First-principles data

HSE06+D3 predicts that C7H6Bi2 (space group P21) has a mean first-shell distance ⟨R⟩ for the Bi site of 1.948 angstrom.